Simulation summary

formula	space group	functional	ΔHf [eV per atom]
trigonal Cs3Sb2Br9	P-3m1	DFT (PBEsol)	-1.34